Simulation summary

SnS monolayer contacted by TaSe2 by r2SCAN+rVV10 -> work of separation without relaxation 0.391 J/m², equilibrium interlayer distance deq 3.08 Å, WF of the contact 5.59 eV, vacuum level with the sheet relative to that without it -0.657 eV
C15 NdMg2 (111) on cubic BAs (111)A, fit 3 by r2SCAN+rVV10 -> shortest nearest-neighbor distance across the interface 2.54 Å, dipole potential step across the interface -0.615 eV
Al-terminated γ-LiAlO2-type LiAlO2 (101)/Mo (110) interface by r2SCAN+rVV10 -> interlayer distance at the interface 1.87 Å
2L-ZrGeTe4 by r2SCAN+rVV10 -> normal stiffness 40.7 GPa/nm, interlayer shear force constant per unit area 23.8 GPa/nm, interlayer gap between outermost atomic planes 0.617 Å
cubic SrF2 (110) on tetragonal CdGeAs2 (110) by r2SCAN+rVV10 -> work of separation 0.605 J/m², shortest nearest-neighbor distance across the interface 1.91 Å, dipole potential step across the interface -2.14 eV
LiSi2N3 [P31] by DFT-r2SCAN -> bulk modulus B 172 GPa
Cu(111) on ThO2(110) (fluorite structure) by r2SCAN+rVV10 -> interlayer distance at the interface 2.41 Å
Al2TeO6 [P4_2/mnm] by DFT-r2SCAN -> ρ_calc 5.32 g/cm^3, energy relative to competing phases -128 meV per atom, E_coh per atom 5.32 eV per atom
trigonal GeO2 (10-10) on monoclinic NiPS3 (001) by r2SCAN+rVV10 -> work of separation 0.248 J/m², shortest nearest-neighbor distance across the interface 3.17 Å, dipole potential step across the interface 0.0284 eV
orthorhombic Tl2BeF4 (001) on chalcopyrite CuBS2 (103) by r2SCAN+rVV10 with HSE06 band edges -> Ev(Tl2BeF4) - Ev(CuBS2) -1.62 eV, Ec(Tl2BeF4) - Ec(CuBS2) 0.708 eV
cubic KCl (110) on tetragonal CuInS2 (110) by r2SCAN+rVV10 with HSE06 band edges -> Ev(KCl) - Ev(CuInS2) -3.15 eV, Ec(KCl) - Ec(CuInS2) 2.25 eV
zircon-type ZrSiO4 (100) on tetragonal ScVO4 (100) by r2SCAN+rVV10 -> work of separation 2.12 J/m², shortest nearest-neighbor distance across the interface 2.08 Å, dipole potential step across the interface -0.101 eV
rhombohedral CaGa2As2 (10-14) on trigonal AgScSe2 (10-12) by r2SCAN+rVV10 with HSE06 band edges -> Ev(CaGa2As2) - Ev(AgScSe2) 1.44 eV, Ec(CaGa2As2) - Ec(AgScSe2) 0.489 eV
zircon-type YVO4 (100)/Fe (110) interface by r2SCAN+rVV10 -> interlayer distance at the interface 1.36 Å
TiO2 (110) [P4_2/mnm] on cubic BaZrO3 (110), fit 2 by r2SCAN+rVV10 with HSE06 band edges -> Ev(TiO2) - Ev(BaZrO3) -0.0260 eV, Ec(TiO2) - Ec(BaZrO3) -1.33 eV
rutile RuO2 (110) on hexagonal NbN (10-10) by r2SCAN+rVV10 -> work of separation 1.39 J/m², shortest nearest-neighbor distance across the interface 2.07 Å, contact potential Vc -0.0144 eV
cubic NaF (100) on orthorhombic InGaN2 (010) [wurtzite (10-10)] by r2SCAN+rVV10 with HSE06 band edges -> Ev(NaF) - Ev(InGaN2) -4.49 eV, Ec(NaF) - Ec(InGaN2) 2.75 eV
HgTh6Te5 [P4/mmm] by r2SCAN+rVV10 -> ρ_calc 10.92 g/cm^3, energy relative to competing phases 20 meV per atom, E_coh per atom 5.38 eV per atom, electronic density of states at the Fermi level N(EF) 0.51 per eV per atom
ErHf2Os3 [P4/mmm] by DFT-r2SCAN -> cell volume per atom 17.6 A^3/atom
cubic RbF (100) on orthorhombic K2S3 (100) by r2SCAN+rVV10 -> work of separation 0.128 J/m², shortest nearest-neighbor distance across the interface 2.93 Å, dipole potential step across the interface -0.571 eV
MoSe2/WTeSe bilayer by HSE06 with r2SCAN's spin-orbit shift -> theoretical bandgap of WTeSe 1.49 eV, theoretical bandgap of MoSe2 1.79 eV
cubic Xe (111) on trigonal CaMg2As2 (0001) by r2SCAN+rVV10 with HSE06 band edges -> Ev(Xe) - Ev(CaMg2As2) -4.88 eV, Ec(Xe) - Ec(CaMg2As2) 0.251 eV
ZnGa2GeP4 [I-42m] by DFT-r2SCAN -> shear modulus of elasticity 57 GPa, Young modulus 139 GPa
cubic YB6 (110) on cubic NaCl (100) by r2SCAN+rVV10 (remark: this method failed a lab check: work of separation) -> work of separation 0.614 J/m²